[DFT-PBEsol] hexagonal barium nickel trioxide (BaNiO3) (#186), -1.5% uniaxial strain along [11-20] (remark: doubtful): ε_∞ (isotropic average) = 6.386, polarization-averaged long-wavelength refractive index = 2.527
[DFT-r2SCAN] Pb4STe3 (C2/m), +0.75% uniaxial strain along [010] (remark: doubtful): ε_∞ (isotropic average) = 20.27, polarization-averaged long-wavelength refractive index = 4.502
[r2SCAN+D3(BJ)-ATM] trigonal SrBaS2O8 (#164): ε_∞ (isotropic average) = 2.368, polarization-averaged long-wavelength refractive index = 1.539, birefringence (n_e − n_o) = -0.009
[SG4] CsInW2O8 (P-3m1): ε_∞ (isotropic average) = 2.780, polarization-averaged long-wavelength refractive index = 1.667, birefringence (n_e − n_o) = -0.042